DFT results

* a free-standing (100) film of 8 cation layers cut from tetragonal (P42/nmc) Hf0.5Zr0.5O2, indexed on a 3.6 × 3.6 × 5.2 Å cell, Hf and Zr in alternate planes, at -3% biaxial strain, bare: r2SCAN+rVV10 (remark: not checked against measurements; the film left that phase as it relaxed, and what it became depends on the search) mean bond distance from O to its 2 nearest-neighbor cations at the surface where the vacuum level is higher 2.03 Å, average Bader charge of O bonded to 2 cations at the surface with the higher vacuum level -1.24 e, mean bond distance from O to its 3 nearest-neighbor cations at the surface where the vacuum level is higher 2.13 Å, average Bader charge of O bonded to 3 cations at the surface with the higher vacuum level -1.30 e
* freestanding (111) membrane of 5 cation layers taken from the rhombohedral R3 polymorph of HfO2, indexed on a 5.1 × 5.1 × 5.1 Å cell, in-plane lattice relaxed, with areas as cut, bare, faces named by its polarization as cut: r2SCAN+rVV10 (remark: not checked against measurements; the film left that phase as it relaxed, and what it became depends on the search) average metal–oxygen bond distance for O bonded to 2 cations at the positively poled surface 2.01 Å, avg. Bader charge of O (CN = 2, +P surface) -1.29 e, average metal–oxygen bond distance for O bonded to 3 cations at the positively poled surface 2.15 Å, avg. Bader charge of O (CN = 3, +P surface) -1.34 e, average metal–oxygen bond distance for O bonded to 4 cations at the positively poled surface 2.16 Å, avg. Bader charge of O (CN = 4, +P surface) -1.34 e
* freestanding ZrO2 membrane with (011) faces and 6 cation layers, derived from the polar oIII polymorph (Pca2_1), polar axis c, 1×2 cell, with 1 × (O²⁻ added on the positive face and O²⁻ taken off on the negative face) per 76 Å² cell: r2SCAN+rVV10 (remark: not checked against measurements) average metal–oxygen bond distance for O bonded to 2 cations at the positively poled surface 2.02 Å, avg. Bader charge of O (CN = 2, +P surface) -1.29 e, average metal–oxygen bond distance for O bonded to 3 cations at the positively poled surface 2.15 Å, avg. Bader charge of O (CN = 3, +P surface) -1.31 e